an O vacancy in the near-interface region of amorphous Al₂O₃ on a single WSe₂ layer (a-Al₂O₃ side, 3.8 Å from interface 2, site with 3 Al nearest neighbors) was studied in HSE06+D3(BJ) (remark: one site in one model; a nearby site is lower; a lower state of another sort isn't counted; not converged with the cell's size; a lower structure may be missing; this method missed its lab check), where its energy separation from the monolayer WSe₂ VBM up to the (+2/0) transition level equals 1.73 eV, its (+2/0) CTL below the CBM of monolayer WSe₂ equals 0.02 eV, its defect level (+2/0) above E_V of a-Al₂O₃ equals 4.01 eV and its E_C − E_t (+2/0, a-Al₂O₃) equals 1.43 eV.